DFT results

According to time-dependent r2SCAN, Li<sub>3</sub>Nb<sub>6</sub>O<sub>11</sub> (space group P-3m1) has a main peak of electron energy loss by TDDFT of 24.0 eV.